We ran hybrid DFT (HSE06) on the complex formed by interstitial F and interstitial H ($\mathrm{F_{i}}$–$\mathrm{H_{i}}$) in baddeleyite-type HfO$_2$ (overall spin moment 1 μB when the defect charge is -1, 0 μB when it is -2, metastable arrangement when it is -1) (remark: one charge is never the lowest (negative U); the pair isn't bound at some charges) and found that its charge-state transition level (-1/-2) referenced to the VBM is 2.77 eV and its charge-state transition level (-1/-2) under the CBM is 2.95 eV. We ran DD-RSH-CAM + a hydrogenic model with r2SCAN's band mass on substitutional Ga ($\mathrm{Ga_{Ge}}$) in Ge (remark: an unsure finite-size correction; spin-orbit coupling matters here, and is left out; this method missed its lab check) and found that its charge-state transition level (0/-1) referenced to the VBM is 0.01 eV and its charge-state transition level (0/-1) under the CBM is 0.70 eV. In the lab, Ge (Fd-3m) shows a defect level above the valence band of 0.01 eV (for Ga, acceptor, approximate value). In the lab, Ge (diamond, Fd-3m) shows a defect level above the valence band of 0.0108 eV (for Ga, acceptor). We ran DD-RSH-CAM on an Y-for-Mo substitution ($\mathrm{Y_{Mo}}$) in 2H-MoS$_2$ (P6$_3$/mmc) (remark: the carriers may be the host's own; this method missed its lab check) and found that its charge-state transition level (0/-1) referenced to the VBM is 0.11 eV, its charge-state transition level (0/-1) under the CBM is 1.36 eV, its charge-state transition level (-1/-2) referenced to the VBM is 0.88 eV and its charge-state transition level (-1/-2) under the CBM is 0.59 eV. When interstitial oxygen in amorphous indium gallium oxide (In:Ga = 2:1) (at a site where it rests at charge 0 as a peroxide ion, with O bonded to Ga at 2.14 Å, In at 2.24 Å, In at 2.44 Å, and O bonded to Ga at 2.05 Å, In at 2.23 Å, In at 2.40 Å, In at 2.63 Å) is calculated with DFT (r2SCAN) (remark: a learned potential made the glass; not checked against measurements, and a related check on crystals missed; one site in one model), the charge-state transition level (0/-2) referenced to the VBM is 0.49 eV. We ran dielectric-dependent range-separated hybrid r2SCAN on O on Sn's site in free-standing monolayer SnO (remark: the same atoms are lower as another defect; such values missed their lab check) and found that its charge-state transition level (+1/0) referenced to the VBM is 1.05 eV, its charge-state transition level (+1/0) under the CBM is 4.57 eV, its charge-state transition energy E(+1/0) on the absolute vacuum scale is -6.00 eV, its charge-state transition level (0/-1) referenced to the VBM is 2.20 eV, its charge-state transition level (0/-1) under the CBM is 3.42 eV and its charge-state transition energy E(0/-1) on the absolute vacuum scale is -4.86 eV. When a Ge-for-Zr substitution ($\mathrm{Ge_{Zr}}$) in ferroelectric orthorhombic ZrO$_2$ is calculated with r2SCAN with HSE06 band edges (remark: the host's gap may be too narrow; the carriers probably lie mostly on the host's atoms), the charge-state transition level (0/-2) referenced to the VBM is 3.81 eV and the charge-state transition level (0/-2) under the CBM is 1.69 eV. We ran rev-vdW-DF2 on substitutional defect Zn_Ga in an unsupported GaTe sheet one monolayer thick (remark: such values missed their lab check) and found that its charge-state transition level (+1/0) referenced to the VBM is -0.13 eV, its charge-state transition level (+1/0) under the CBM is 1.58 eV, its charge-state transition energy E(+1/0) on the absolute vacuum scale is -5.63 eV, its charge-state transition level (0/-1) referenced to the VBM is 0.59 eV, its charge-state transition level (0/-1) under the CBM is 0.86 eV and its charge-state transition energy E(0/-1) on the absolute vacuum scale is -4.91 eV. We ran rev-vdW-DF2 on N on Se's site beside N on Se's site in the same plane in free-standing monolayer 2H-WSe2 (remark: such values missed their lab check) and found that its charge-state transition level (0/-1) referenced to the VBM is 0.83 eV, its charge-state transition level (0/-1) under the CBM is 0.77 eV, its charge-state transition energy E(0/-1) on the absolute vacuum scale is -4.48 eV, its charge-state transition level (-1/-2) referenced to the VBM is 1.71 eV, its charge-state transition level (-1/-2) under the CBM is -0.11 eV and its charge-state transition energy E(-1/-2) on the absolute vacuum scale is -3.60 eV. When interstitial Fe ($\mathrm{Fe_{i}}$) in beta-Ga$_2$O$_3$ is calculated with DD-RSH-CAM (remark: a lower state may be missing; less sure for a partly filled d or f shell; the host's gap may be too wide; this method missed its lab check), the charge-state transition level (+3/+2) referenced to the VBM is 3.57 eV, the charge-state transition level (+3/+2) under the CBM is 2.18 eV, the charge-state transition level (+2/+1) referenced to the VBM is 5.34 eV and the charge-state transition level (+2/+1) under the CBM is 0.40 eV. When a La-for-Si substitution ($\mathrm{La_{Si}}$) in 4H-SiC (substitutional site 2a, coordination number 4 with C ligands, mean bond length at the site 1.88 Å) is calculated with hybrid DFT (HSE06) (remark: less sure for a partly filled d or f shell; the host's gap may be too narrow; not checked against measurements), the charge-state transition level (+1/0) referenced to the VBM is 0.58 eV, the charge-state transition level (+1/0) under the CBM is 2.56 eV, the charge-state transition level (0/-1) referenced to the VBM is 1.07 eV and the charge-state transition level (0/-1) under the CBM is 2.07 eV. We ran dielectric-dependent range-separated hybrid r2SCAN on the V_W–Vac_S defect complex in free-standing monolayer 2H-WS$_2$ (remark: such values missed their lab check) and found that its charge-state transition level (+1/0) referenced to the VBM is 0.12 eV, its charge-state transition level (+1/0) under the CBM is 2.81 eV, its charge-state transition energy E(+1/0) on the absolute vacuum scale is -6.31 eV, its charge-state transition level (0/-1) referenced to the VBM is 1.13 eV, its charge-state transition level (0/-1) under the CBM is 1.80 eV and its charge-state transition energy E(0/-1) on the absolute vacuum scale is -5.30 eV. When substrate-free 1L 2H-MoSe$_2$ with one Ru adatom is calculated with dielectric-dependent range-separated hybrid r2SCAN (remark: the same atoms are lower as another defect; such values missed their lab check), the charge-state transition level (+1/0) referenced to the VBM is 0.91 eV, the charge-state transition level (+1/0) under the CBM is 1.53 eV, the charge-state transition energy E(+1/0) on the absolute vacuum scale is -5.08 eV, the charge-state transition level (0/-1) referenced to the VBM is 1.95 eV, the charge-state transition level (0/-1) under the CBM is 0.48 eV and the charge-state transition energy E(0/-1) on the absolute vacuum scale is -4.03 eV. We ran hybrid DFT (HSE06) on an In-for-Ge substitution ($\mathrm{In_{Ge}}$) in cristobalite-like GeSe$_2$ (I$\bar{4}$2d) (remark: a lower state may be missing; a charge may not be stable; the host's gap may be too narrow; not checked against measurements) and found that its charge-state transition level (+1/0) referenced to the VBM is 0.23 eV, its charge-state transition level (+1/0) under the CBM is 2.25 eV, its charge-state transition level (0/-1) referenced to the VBM is 0.31 eV and its charge-state transition level (0/-1) under the CBM is 2.17 eV. We ran hybrid DFT (HSE06) on interstitial Au ($\mathrm{Au_{i}}$) in GaN (ground-state configuration in each charge state) (remark: not checked against measurements) and found that its charge-state transition level (+2/+1) referenced to the VBM is 0.04 eV, its ∂(ε(+2/+1) − E$_{VBM}$)/∂P is -11 meV/GPa and its d[E$_C$ − ε(+2/+1)]/dP is 49 meV/GPa. We ran hybrid DFT (HSE06) on C on Te's site in free-standing monolayer 2H-WTe2 (remark: such values missed their lab check) and found that its charge-state transition level (0/-1) referenced to the VBM is 1.04 eV, its charge-state transition level (0/-1) under the CBM is 0.48 eV and its charge-state transition energy E(0/-1) on the absolute vacuum scale is -3.95 eV. We ran G₀W₀@r2SCAN + r2SCAN relaxation energies on a Ge-for-Zr substitution ($\mathrm{Ge_{Zr}}$) in HfZrO$_4$ (Cmmm) (remark: the host's gap may be too narrow; not converged with the cell's size; not checked against measurements) and found that its charge-state transition level (0/-2) referenced to the VBM is 4.17 eV. When an Os-for-Si substitution ($\mathrm{Os_{Si}}$) in β-Si$_3$N$_4$ (P6$_3$/m) (spin-polarized, total moment 1 μB at charge state +1 and 0 μB at charge state 0) is calculated with DFT (r2SCAN) (remark: this method missed its lab check), the charge-state transition level (+1/0) referenced to the VBM is 1.08 eV and the charge-state transition level (+1/0) under the CBM is 3.90 eV. We ran hybrid DFT (HSE06) on the nitrogen-on-oxygen substitutional defect in InGaZnO$_4$ (amorphous, low density, 5.24 g/cm³) (on O site, pre-defect bond distances to Ga/In/In = 1.87/2.11/2.15 Å) (remark: a learned potential made the glass; not checked against measurements, and a related check on crystals missed; one site in one model) and found that its charge-state transition level (+1/-1) referenced to the VBM is 1.38 eV. We ran DD-RSH-CAM on interstitial Mo ($\mathrm{Mo_{i}}$) in In$_4$AsP$_3$ (P$\bar{4}$3m) (alloy with an ordered atomic arrangement) (remark: a lower state may be missing; less sure for a partly filled d or f shell; a charge may not be stable; this method missed its lab check) and found that its charge-state transition level (+2/+1) referenced to the VBM is 0.87 eV, its charge-state transition level (+2/+1) under the CBM is 0.30 eV, its charge-state transition level (+1/0) referenced to the VBM is 0.96 eV and its charge-state transition level (+1/0) under the CBM is 0.22 eV. When a Pd-for-Si substitution ($\mathrm{Pd_{Si}}$) in sinoite (Si$_2$ON$_2$) is calculated with hybrid DFT (HSE06) (remark: less sure for a partly filled d or f shell; the host's gap may be too narrow), the charge-state transition level (+1/0) referenced to the VBM is 0.65 eV, the charge-state transition level (+1/0) under the CBM is 5.95 eV, the charge-state transition level (0/-1) referenced to the VBM is 1.82 eV, the charge-state transition level (0/-1) under the CBM is 4.77 eV, the charge-state transition level (-1/-2) referenced to the VBM is 3.60 eV and the charge-state transition level (-1/-2) under the CBM is 3.00 eV. When interstitial Pt ($\mathrm{Pt_{i}}$) in rhombohedral perovskite LaAlO$_3$ is calculated with G₀W₀@r2SCAN + r2SCAN relaxation energies (remark: a lower state may be missing; spin-orbit coupling matters here, and is left out; less sure for a partly filled d or f shell; r2SCAN misplaces the host's 4f levels; the host's gap may be too narrow; not converged with the cell's size; not checked against measurements), the charge-state transition level (+2/0) referenced to the VBM is 3.55 eV. We ran DD-RSH-CAM on interstitial Ta ($\mathrm{Ta_{i}}$) in cubic CdS (F$\bar{4}$3m) (remark: a lower state may be missing; spin-orbit coupling matters here, and is left out; less sure for a partly filled d or f shell; an unsure finite-size correction; this method missed its lab check) and found that its charge-state transition level (+5/+4) referenced to the VBM is 0.66 eV and its charge-state transition level (+5/+4) under the CBM is 2.02 eV. We ran r2SCAN+rVV10 on C on Se's site in free-standing monolayer SnSe (puckered) (remark: an unsure charge correction; such values missed their lab check) and found that its charge-state transition level (+2/0) referenced to the VBM is -0.16 eV, its charge-state transition level (+2/0) under the CBM is 1.55 eV, its charge-state transition energy E(+2/0) on the absolute vacuum scale is -4.81 eV, its charge-state transition level (0/-2) referenced to the VBM is 0.72 eV, its charge-state transition level (0/-2) under the CBM is 0.66 eV and its charge-state transition energy E(0/-2) on the absolute vacuum scale is -3.93 eV. When interstitial B ($\mathrm{B_{i}}$) in zinc blende SiGe (chemically ordered alloy, total spin moment of 1 μ_B in the 0 charge state and 0 μ_B in the -1 charge state, with the -1 state in a metastable geometry) is calculated with HISS (remark: one charge is never the lowest (negative U); this method missed its lab check), the charge-state transition level (0/-1) referenced to the VBM is 1.21 eV and the charge-state transition level (0/-1) under the CBM is 0.14 eV.